Si in place of Al at the coincident-lattice interface between the Al-terminated (001) face of θ-CuAl2 and the Ta-terminated (0001) face of WC-type TaN, optimal segregation site, A = 1.08 nm² per solute, coincidence lattice of 3:15 surface meshes, azimuthal rotation 15°, TaN strained by 0.1% and -3.7% / r²SCAN (remark: an idealized interface, with no sites tried inside the TaN) / minimum Si-Cu distance from the solute: 2.28 Å / minimum Si-Ta distance from the solute: 2.64 Å / minimum Si-Al distance from the solute: 2.74 Å / q_Bader of the Si solute: -1.17 e / μ_Hirshfeld(Si solute): 0.00 μB / Voronoi polyhedral volume of the Si solute atom: 15.8 Å3